Simulation summary

bare α-quartz SiO2(0001), closed by siloxane bridges, band of the torsion of CH3 bonded to N (one mode per cell) at the reacting site after the step Hf(NEtMe)4 → Hf(NEtMe)3* + NEtMe*, 1.4 nm² cell; r2SCAN+rVV10 (remark: such values missed their lab check in r2SCAN+rVV10; the product may have lower forms; less sure, as it couples to atoms that were held); harmonic vibrational frequency: 427 cm⁻¹
amorphous In-Ga-Zn oxide (In:Ga:Zn = 2:1:3), 17 non-hydroxyl O atoms (those within 4 Å of the defect) at an O vacancy holding two H (charge +2; as one H on metal and a hydroxyl; the missing O was bonded to 1 In and 2 Zn; nearest metals Zn at 1.9 Å, In at 2.2 Å, Zn at 2.4 Å, In at 3.1 Å and Zn at 3.6 Å); r2SCAN (remark: not checked against measurements; a learned potential made the glass; without the cell's charged background, about 0.2 eV higher per unit of positive charge); mean initial-state ΔE_B(O 1s) relative to the same atoms with no defect: 0.29 eV